First-principles data

one Bi atom on free-standing monolayer h-BN with a 21.8° tilt boundary of pentagons and heptagons, with N-N bonds
functional: HSE06+rVV10 on r2SCAN+rVV10 geometries
remark: not checked against measurements; assumes that the spin changes freely
out-of-plane diffusion barrier across the sheet from the top side, from the landing site: 5.60 eV
energy barrier for penetration through the sheet from below, measured from the landing site: 5.59 eV

one Sr adatom on Stone-Wales-defective free-standing graphene
functional: RPBE on r2SCAN+rVV10 geometries
remark: not checked against measurements
permeation barrier across the sheet, referenced to the landing site: 9.91 eV

lone molybdenum atom on a free-standing one-layer h-BN membrane with a 21.8° pentagon/heptagon tilt grain boundary of the B-B bonded type
functional: r2SCAN+rVV10
remark: not checked against measurements; assumes that the spin changes freely
out-of-plane diffusion barrier across the sheet from the top side, from the landing site: 3.15 eV
energy barrier for penetration through the sheet from below, measured from the landing site: 2.98 eV

one Ni atom on free-standing monolayer 1H-MoS2 with two S vacancies, one in each face and as close as they can be, at 6% biaxial tension
functional: HSE06+rVV10 on r2SCAN+rVV10 geometries
remark: not checked against measurements; the saddle is unconfirmed; a lower path may be missing; leaving the opening costs more
permeation barrier across the sheet, referenced to the landing site: 0.00 eV

one K atom on free-standing monolayer 1H-MoSe2 with one Se vacancy in the upper face
functional: HSE06+rVV10 on r2SCAN+rVV10 geometries
remark: not checked against measurements
out-of-plane diffusion barrier across the sheet from the top side, from the landing site: 7.51 eV
energy barrier for penetration through the sheet from below, measured from the landing site: 7.06 eV

single W atom on suspended 1H-MoS2 monolayer with a nearest opposite-face pair of S vacancies at 4% biaxial tension
functional: rev-vdW-DF2 on r2SCAN+rVV10 geometries
remark: not checked against measurements; assumes that the spin changes freely
permeation barrier across the sheet, referenced to the landing site: 1.80 eV

one Pb adatom on free-standing graphene containing a V3 triple vacancy
functional: HSE06+rVV10 on r2SCAN+rVV10 geometries
remark: not checked against measurements; leaving the opening costs more
permeation barrier across the sheet, referenced to the landing site: 1.47 eV

one Pt atom on free-standing monolayer h-BN with a divacancy
functional: RPBE on r2SCAN+rVV10 geometries
remark: not checked against measurements; assumes that the spin changes freely; leaving the opening costs more
permeation barrier across the sheet, referenced to the landing site: 0.34 eV

single Sn atom on freestanding 1T-ZrS2 monolayer with two S vacancies at nearest sites on opposite faces
functional: HSE06+rVV10 on r2SCAN+rVV10 geometries
remark: not checked against measurements; may not be converged; the empty opening is metastable; assumes that the spin changes freely
permeation barrier across the sheet, referenced to the landing site: 0.24 eV

single Sb atom on freestanding pristine monolayer 1T-TiS2
functional: rev-vdW-DF2 on r2SCAN+rVV10 geometries
remark: not checked against measurements; assumes that the spin changes freely
permeation barrier across the sheet, referenced to the landing site: 3.11 eV

one Ni atom on free-standing monolayer 1H-NbS2 with one S vacancy in the upper face
functional: r2SCAN+rVV10 on rev-vdW-DF2 geometries
remark: not checked against measurements; a trap on the path costs more to leave; noisy, as this method makes the sheet falsely magnetic
out-of-plane diffusion barrier across the sheet from the top side, from the landing site: 1.46 eV
energy barrier for penetration through the sheet from below, measured from the landing site: 2.16 eV

single Ta atom on free-standing monolayer 1H-WS2 with a V_WS3 vacancy complex (one W and three neighbouring S, cut from the upper face)
functional: RPBE on r2SCAN+rVV10 geometries
remark: not checked against measurements; leaving the opening costs more
energy barrier for penetration through the sheet from below, measured from the landing site: 1.03 eV

single tantalum adatom on suspended monolayer GaS without defects
functional: HSE06+rVV10 on r2SCAN+rVV10 geometries
remark: not checked against measurements; a trap on the path costs more to leave
permeation barrier across the sheet, referenced to the landing site: 0.13 eV

one Au atom on free-standing monolayer 1T-ZrS2 with one S vacancy in the upper face
functional: rev-vdW-DF2 on r2SCAN+rVV10 geometries
remark: not checked against measurements
out-of-plane diffusion barrier across the sheet from the top side, from the landing site: 2.72 eV
energy barrier for penetration through the sheet from below, measured from the landing site: 0.36 eV

lone yttrium adatom on suspended monolayer 1H-TaS2 with one oxygen dopant replacing an S atom of the upper face
functional: rev-vdW-DF2
remark: not checked against measurements
out-of-plane diffusion barrier across the sheet from the top side, from the landing site: 4.44 eV
energy barrier for penetration through the sheet from below, measured from the landing site: 3.84 eV

Ni/h-BN (one Ni atom, pristine unsupported monolayer)
functional: r2SCAN+rVV10
remark: not checked against measurements
permeation barrier across the sheet, referenced to the landing site: 5.18 eV

one Bi atom on a free-standing trigonal-prismatic (1H) WSe2 monolayer missing one Se atom from its upper face
functional: r2SCAN+rVV10
remark: not checked against measurements
out-of-plane diffusion barrier across the sheet from the top side, from the landing site: 7.69 eV
energy barrier for penetration through the sheet from below, measured from the landing site: 5.12 eV

single Sc atom on freestanding pristine monolayer 1T-PtS2
functional: r2SCAN+rVV10
remark: not checked against measurements; a trap on the path costs more to leave
permeation barrier across the sheet, referenced to the landing site: 0.69 eV

one Ca atom on free-standing monolayer h-BN with a six-atom hole (one ring) whose 6 rim atoms each carry one H
functional: HSE06+rVV10 on r2SCAN+rVV10 geometries
remark: not checked against measurements
permeation barrier across the sheet, referenced to the landing site: 1.85 eV

single Co atom on freestanding graphene containing a C monovacancy at 6% biaxial tension
functional: HSE06+rVV10 on r2SCAN+rVV10 geometries
remark: not checked against measurements; leaving the opening costs more
permeation barrier across the sheet, referenced to the landing site: 1.23 eV

single Ni atom on free-standing graphene with a six-atom vacancy (one ring removed) whose 6 edge atoms are each terminated by one H
functional: HSE06+rVV10 on r2SCAN+rVV10 geometries
remark: not checked against measurements
permeation barrier across the sheet, referenced to the landing site: 0.78 eV

one Sb atom on free-standing monolayer h-BN with a four-atom hole (one N and its three neighbours) whose 6 rim atoms each carry one H
functional: HSE06+rVV10 on r2SCAN+rVV10 geometries
remark: not checked against measurements; assumes that the spin changes freely
permeation barrier across the sheet, referenced to the landing site: 2.50 eV

single Mg atom on freestanding pristine monolayer 1T-HfSe2
functional: RPBE on r2SCAN+rVV10 geometries
remark: not checked against measurements; may not be converged
permeation barrier across the sheet, referenced to the landing site: 2.61 eV

single Al atom on freestanding 1H-WSe2 monolayer with two adjacent Se column vacancies (four Se atoms missing)
functional: RPBE on r2SCAN+rVV10 geometries
remark: not checked against measurements; leaving the opening costs more
permeation barrier across the sheet, referenced to the landing site: 0.69 eV
E_b for penetration through the sheet, from the most stable site: 0.69 eV